First-principles data

Compound  Space group  Method  Result
BiAl2SbO8  No. 65  r²SCAN shifted to the HSE06 gap  n∞ 2.04; optical dielectric constant 4.16; 589 nm refractive index 2.12; optical anisotropy Δn in the long-wavelength limit 0.202; birefringence Δn at 589 nm 0.242; direct absorption onset at α = 1 μm⁻¹ 2.87 eV
BaSc2As2O  No. 123  r2SCAN  Ba 5d PDOS at EF (states/eV/Ba atom) 0.061; Sc 3d PDOS at EF (states/eV/Sc atom) 0.21; As 4s PDOS at EF (states/eV/As atom) 0.002; As 4p PDOS at EF (states/eV/As atom) 0.17; O 2p PDOS at EF (states/eV/O atom) 0.019